Q: What does r²SCAN give for FeCo4Ni (P6/mmm) (cell parameters taken from FeCo4Pt)?
A: The net magnetic moment μ is 1.84 μ_B/atom.

Task: estimate the HSEsol result for EuMg2Ge2 (I4/mmm).
Answer: net magnetic moment μ 1.43 μ_B/atom

Task: estimate the vdW-DF-cx result for cesium hexafluoromanganate(IV) (P-3m1) (under biaxial strain of -1% in the (0001) plane).
Answer: net magnetic moment μ 0.33 μ_B/atom

Q: What does rSCAN give for Co3Pt2PdNi2 (Pmmm) (under uniaxial strain of +1.2% in the [001] direction)?
A: The net magnetic moment μ is 1.10 μ_B/atom.

Task: estimate the PBEsol result for RhNiPd4 (Amm2).
Answer: net magnetic moment μ 0.50 μ_B/atom

Q: What does r²SCAN give for Ti3Mg5 (Pmmm)?
A: The net magnetic moment μ is 0.42 μ_B/atom.

Q: What does rVV10 give for TaVPt2Se8 (P-1)?
A: The net magnetic moment μ is 0.15 μ_B/atom.

Q: What does r²SCAN give for FeCuGa2 (P4/mmm) (remark: doubtful: it relaxed to a cell whose proportions differ from the given one's by over 8%)?
A: The net magnetic moment μ is 0.61 μ_B/atom.

Task: estimate the WC result for KReF6 (Fm-3m) (under uniaxial strain of +2% in the [110] direction).
Answer: net magnetic moment μ 0.25 μ_B/atom

Q: What does mTASK give for Co2Al5 (R-3m) (ferromagnetic configuration)?
A: The net magnetic moment μ is 0.26 μ_B/atom.

Q: What does MS-B86bl give for CrGeAl2 (I4/mmm) (+3.6% shear strain between [100] and [001])?
A: The net magnetic moment μ is 0.00 μ_B/atom.

Q: What does revTPSS give for Fe3Pt2Ni3 (P-4m2)?
A: The net magnetic moment μ is 1.46 μ_B/atom.

Q: What does PBEsol give for Ti2Mn2Ir2GaAl (P-4m2)?
A: The net magnetic moment μ is 0.23 μ_B/atom.

Q: What does r2SCAN+rVV10 give for MnRh2Al4 (P4/mmm)?
A: The net magnetic moment μ is 0.00 μ_B/atom.

Task: estimate the rSCAN result for Y2MnS4 (Fd-3m) (under uniaxial strain of +2% in the [001] direction).
Answer: net magnetic moment μ 0.71 μ_B/atom

Q: What does HISS give for CoPdAu2In (P3m1) (under uniaxial strain of +2% in the [0001] direction)?
A: The net magnetic moment μ is 0.00 μ_B/atom.